Calculated properties

Compound & Space group & Case & Theory & Remark & Calculated bandgap [eV] & observed \\
\hline
NiCoIr2Sc4 & R-3m, #166 & 1:1 superlattice & HSE06 hybrid DFT & - & 0.00 & - \\
Sr4CaCdN2Bi2 & P4/mmm, #123 & 2:2 superlattice & HSE06 hybrid DFT & - & 0.00 & - \\
Ga2GeTe & R-3m, #166 & - & r2SCAN meta-GGA & - & 0.00 & - \\
TaSbRh6 & P4/mmm, #123 & 2:2 superlattice & HSE06 hybrid DFT & - & 0.00 & - \\
Ta2LuYN4 & P-3m1, #164 & 1:1 superlattice & AM05 & - & 0.00 & - \\
PtNiYbAs2 & Cmme, #67 & 1:1 superlattice & HSEsol & - & 0.00 & - \\
Cu2O3 & Fdd2, #43 & - & evGW0@r2SCAN & doubtful & 1.00 & - \\
Ga2AuRe & Pmma, #51 & - & HSE06 hybrid DFT & - & 0.00 & - \\
ordered Hf0.5Ti0.5W2N & P21/m, #11 & 2:2 superlattice & TPSS & - & 0.00 & - \\
RuKCsI6 & F-43m, #216 & 1:1 superlattice & r2SCAN meta-GGA & - & 0.00 & - \\
ordered Ba0.5Sr0.5AuP & Pmm2, #25 & 2:2 superlattice & DFT-LDA & - & 0.00 & - \\
ordered KAl0.5In0.5Sb & Cm, #8 & 1:1 superlattice & sX-LDA & - & 0.43 & - \\
ordered Cu2GeTe0.5S0.5Se2 & Cm, #8 & 2:2 superlattice & HSE06 hybrid DFT & - & 0.73 & - \\
MnCsBr3 & P63/mmc, #194 & - & DFT (PBEsol) & not the ground state & 0.85 & - \\
Co2AlSi2 & P-3m1 & - & HSE06 hybrid DFT & - & 0.00 & - \\
bct Sn & I4/mmm & - & HSE06 hybrid DFT & - & 0.00 & Sn (α): band gap = 0.0 eV (0 K, direct) \\